Calculated properties

r2SCAN+rVV10 run on In_2 cluster on α-cristobalite SiO₂(101) (2.4 OSiMe3/nm², 2.4 OH/nm²), minimum-energy configuration found, non-reacted with the surface (remark: this method missed its lab check; an atom lies within the surface; may include a change of the surface itself; includes the cost of raising sunken adatoms to the surface; the flat form isn't level) finished: energy gain per atom on clustering of isolated adatoms (positive if clustering is favorable) = 0.31 eV, ΔE for detaching one adatom to infinite separation on the surface = 0.63 eV
PBEsol on HSE06 geometries run on zinc-blende GaAs (space group F-43m), vacancy–Mg defect pair (V_As–Mg_Ga), charge +1, spin 1/2, about C3v symmetry, nucleus: As with 4 Ga at 2.45 to 2.46 Å, 6.03 Å from the atom with the most spin, mean of 6 alike (remark: this charge is never the stable one; not fully relaxed) finished: arsenic-75 quadrupolar coupling constant CQ = 10.2 MHz, Voronoi atomic spin population ρ = 0.004 electrons